DFT results

Calculations on PdAu3Re4N8 [P6_3/mmc, hexagonal] with GGA-PBEsol yield a cell volume per atom of 11.4 Å3/atom.